Q: What does PET-MAD-S 1.6 (machine-learned potential) give for Be3ZnTe3S (space group R3m)?
A: The formation enthalpy is -0.60 eV per atom.

Task: estimate the DFT (PBEsol) result for orthorhombic ZrSc$_2$RhCu$_2$Al$_3$ (space group Amm2).
Answer: formation enthalpy -0.58 eV per atom

Q: What does r2SCAN meta-GGA give for monoclinic CsBiN (space group C2/m)?
A: The formation enthalpy is -0.32 eV per atom.

Task: estimate the DFT (PBEsol) result for RhNbO4 (space group P2/c).
Answer: formation enthalpy -1.88 eV per atom

Task: estimate the r2SCAN+rVV10 result for orthorhombic Ag$_2$CrGaF$_8$ (space group Cmmm) (remark: doubtful: it includes the strain energy of another functional's geometry).
Answer: formation enthalpy -2.35 eV per atom

Q: What does PET-OMAD-S (machine-learned potential) give for orthorhombic BaMgH$_4$ (space group Cmcm)?
A: The formation enthalpy is -0.44 eV per atom.

Q: What does SCAN+rVV10 give for hexagonal ordered ScSe$_{0.5}$S$_{0.5}$ (space group P6$_3$/mmc) (remark: doubtful: it includes the strain energy of another functional's geometry)?
A: The formation enthalpy is -2.04 eV per atom.

Task: estimate the DFT (PBEsol) result for CsFeI3 (space group C2/m).
Answer: formation enthalpy -0.89 eV per atom

Task: estimate the r2SCAN+D3(BJ) result for a 2D slab of monoclinic V$_2$Se$_3$ (space group C2/m) (1 monolayer).
Answer: formation enthalpy -0.72 eV per atom

Task: estimate the rev-vdW-DF2 result for monoclinic GeSi$_2$ (space group P2$_1$/m) (remark: doubtful: it includes the strain energy of another functional's geometry).
Answer: formation enthalpy 0.03 eV per atom

Task: estimate the DFT-LDA result for tetragonal Yb$_2$PdPt$_5$ (space group I4/mmm).
Answer: formation enthalpy -0.90 eV per atom

Task: estimate the SevenNet-0 (machine-learned potential) result for orthorhombic RuPt$_5$ (space group Amm2).
Answer: formation enthalpy 0.03 eV per atom

Task: estimate the HSE06 hybrid DFT result for tetragonal Ti$_2$Ta$_5$ (space group I4/mmm) (remark: doubtful: it includes the strain energy of another functional's geometry).
Answer: formation enthalpy 0.07 eV per atom

Q: What does DFT-LDA give for monoclinic In$_3$SbTe$_6$ (space group Pm)?
A: The formation enthalpy is -0.24 eV per atom.

Task: estimate the r2SCAN meta-GGA result for tetragonal Ti$_4$MoC$_4$ (space group I4/m).
Answer: formation enthalpy -0.86 eV per atom

Task: estimate the r2SCAN meta-GGA result for VSe2 (space group P63/mmc) (remark: doubtful: it includes the strain energy of another functional's geometry).
Answer: formation enthalpy -0.83 eV per atom